[PBEsol ΔSCF on r²SCAN geometries] HfSiO4 (I41/amd), Si on Hf's site next to interstitial H, charge +1, atom: O with 2 Si at 1.67 to 1.69 Å and 1 Hf at 2.19 Å, 1.7 Å from the defect (remark: such values missed their lab check): change in oxygen 1s binding energy from its perfect-crystal value = 1.74 eV
[r²SCAN] rutile GeO2 (P42/mnm) containing 1.5×10²¹ cm⁻³ substitutional Sn on Ge sites (4.17% site fraction), neutral dopants in a periodic supercell, undoped r2SCAN lattice parameters, without SOC (remark: not checked against measurements): impurity scattering potential for electrons (rms matrix element times cell volume) at q = 0.73 Å⁻¹ and 1.54 eV from the conduction band edge = 3 eV Å³
[HSE] α-Ge, As-vacancy complex, at the measured lattice, charge 0, spin 1/2, about Cs symmetry, nucleus: Ge with 3 Ge at 2.47 to 2.48 Å, with the most spin (remark: probably depends on the cell's size; sensitive to the k-mesh): spin density integrated over the atom's Voronoi cell = 0.317 electrons, site-projected net spin of s character (PAW sphere) = 0.049 electrons, site-projected net spin of p character (PAW sphere) = 0.140 electrons, d contribution to the site's PAW-sphere spin magnetisation = -0.001 electrons
[r²SCAN] amorphous multicomponent oxide with In, Ga and Zn cations in a mole ratio of 1:1:4, Zn atom (bonded to 4 O; 3.37 Å from the defect) at interstitial H (charge -1; as a hydroxyl; nearest metals Zn at 2.5 Å, Zn at 2.5 Å, Zn at 2.5 Å, Zn at 2.8 Å and Ga at 3.2 Å) (remark: such values missed their lab check; a learned potential made the glass; it may ionize in a larger cell; metals trap two of the electrons, and in HSE06 such forms are almost never as stable as charge +1; the sign means little, as η is near 1): ⁶⁷Zn quadrupole coupling C_Q (eQV_zz/h) = -21.4 MHz, electric field gradient asymmetry parameter = 0.97
[HSE] a Si vacancy near the interface of SiO2 on 4H-SiC(11-20), 0.7 Å into the 4H-SiC from interface 1, at a site bonded to 3 C + 1 O (remark: one site in one model; a metastable level; the defect moves or rebonds away from this site; includes a wider rearrangement of the stack; this method missed its lab check): optical charge-transition level from charge +1 to 0, relative to the 4H-SiC VBM = 3.38 eV, E_relax after vertical transition (+1 → 0) = 0.30 eV, optical charge-transition level from charge 0 to +1, relative to the 4H-SiC VBM = 2.38 eV, E_relax after vertical transition (0 → +1) = 0.70 eV, ΔQ (+1/0) = 2.0 amu^½ Å
[PBEsol on HSE06 geometries] monoclinic HfO2 (P21/c), Ti on Hf's site next to interstitial N, charge 0, spin 1/2, about C1 symmetry, nucleus: O with 1 N at 1.32 Å, 1 Ti at 1.94 Å and 2 Hf at 2.54 to 2.81 Å, part of the defect, 1.32 Å from the atom with the most spin (remark: this charge is never the stable one): isotropic hyperfine parameter a for ¹⁷O = -13.4 MHz, A_dip(¹⁷O) (A∥ = A_iso + 2A_dip) = -57.4 MHz, ¹⁷O quadrupole coupling constant = -7.73 MHz, spin density integrated over the atom's Voronoi cell = 0.330 electrons
[TASK on r²SCAN geometries] β-Ga2O3 (C2/m) containing Ce_Ga defects at 6.3×10²⁰ cm⁻³ (1.67% of all Ga sites), uncharged dopants in a regular array, each next to 6 oxygen atoms, r2SCAN lattice as before doping, SOC ignored (remark: not checked against measurements; dopant states pin the Fermi level, so the carrier count is an estimate): impurity scattering potential for electrons (rms matrix element times cell volume) at q = 0.56 Å⁻¹ and 0.92 eV from the conduction band edge = 33 eV Å³
[r²SCAN on r²SCAN+rVV10 geometries] a-GeSe2, one NH3 molecule, deepest energy well in a single cell, centered 1.65 Å from the closest atom of the undisturbed matrix, with a closest contact of 2.00 Å between N and Ge (remark: not checked against measurements; a learned potential made the glass; bonds of the glass change): incorporation energy E_inc (free-gas reference, negative means bound) = -0.40 eV
[r²SCAN] amorphous multicomponent oxide with In, Ga and Zn cations in a mole ratio of 1:4:1, Ga atom (bonded to 5 O; 3.56 Å from the defect) at an O vacancy holding one H (charge +1; as H on metal; the missing O was bonded to 1 In and 2 Ga; nearest metals Ga at 2.1 Å, In at 2.5 Å, Ga at 2.6 Å, Ga at 3.2 Å and Ga at 3.4 Å) (remark: not checked against measurements; a learned potential made the glass; without the cell's charged background, about 0.2 eV higher per unit of positive charge; with the core hole its sign may differ): initial-state Ga 1s core-level binding energy shift relative to the Ga average in the defect-free film = -0.38 eV, defect-induced initial-state shift in the Ga 1s binding energy of the same atom = 0.07 eV
[r²SCAN] TaN (Fm-3m), free-standing 0.42 nm diameter [111] nanowire, 10 atoms per repeat, as Ta5N5, 300 K, current along the wire (remark: not checked against measurements; gapped, so only thermal carriers conduct and the value is very unsure): conductance in the ballistic limit = 0.000 G₀, Sharvin conductance per unit area = 0.000 ×10¹⁵ S/m², ratio of ballistic conductance per cross-sectional area to that of the bulk = 0.000, electrical conductivity normalized to the bulk value for the same constant relaxation time = 0.000
[r²SCAN+rVV10//rev-vdW-DF2] reaction Rh(Me-amd)(CO)2* → Rh(CH3NC(CH3)NCH2)(CO)2* + H* on Rh(111) precovered with 7.6 CO per nm², 1.57 nm² cell, Me-amd: N,N'-dimethylacetamidinate (remark: the same calculation in rev-vdW-DF2 missed its lab check on clean surfaces' barriers; the slab's lower magnetic state isn't used): barrier height from the adsorbed reactant to the transition state = 0.70 eV, ΔΔE_TS (covered − clean, each vs. gas phase) = 0.59 eV
[HSE] monoclinic ZrO2 (P21/c), Zr-site Ni, charge -1, spin 1/2, about C1 symmetry, nucleus: Ni with 6 O at 1.86 to 2.19 Å, part of the defect and with the most spin (remark: transition-metal guests' couplings missed their lab check; the orbital term is left out, and may be large): axial nickel-61 hyperfine coupling constant b (convention A∥ = a + 2b) = -65.7 MHz